DFT results

Formula; Space group; System; Functional; Remark; Formation enthalpy [eV/atom]; lab value
zincblende aluminum arsenide; F-43m, no. 216; -; MS2; doubtful: it includes the strain energy of another functional's geometry; -0.59; formation enthalpy = -0.603 eV/atom (298 K)
In2GaAs2Sb; Imm2, no. 44; -; DFT (r2SCAN); -; -0.34; -
ordered W0.5Mo0.5SSe; Cm, no. 8; 2D form, thickness 1 layer; MACE-MPA-0+D3(BJ) (machine-learned potential); -; -0.70; -
CsSn2Cl5; I4/mcm, no. 140; -; SCAN; doubtful: it includes the strain energy of another functional's geometry; -1.46; -
ordered In0.5Ga0.5TlSe2; P2/m, no. 10; -; DFT (PBEsol); -; -0.44; -
wurtzite SiGe; P63mc; -; optB88-vdW; doubtful: it includes the strain energy of another functional's geometry; 0.05; -
ordered Sn0.5Ge0.5S0.5Se1.5; Cm, no. 8; 2D form, thickness 1 layer; r2SCAN+D3(BJ); doubtful: it includes the strain energy of another functional's geometry; -0.26; -
Cd2AlCr3S8; R-3m, no. 166; -; PET-OMat-S (machine-learned potential); -; -0.78; -
ordered Hf0.5Ti0.5; C2/m, no. 12; -; r2SCAN+rVV10; doubtful: it includes the strain energy of another functional's geometry; 0.04; -
W2Ta2S3TeSe4; P3m1; -; DFT-LDA; doubtful: it includes the strain energy of another functional's geometry; -0.72; -
NaSbTe2; R-3m, no. 166; -; PET-OMat-S+D3(BJ) (machine-learned potential); -; -0.46; -
ordered GaP0.5As0.5; P3m1, no. 156; -; PET-MAD-S 1.6 (machine-learned potential); -; -0.46; -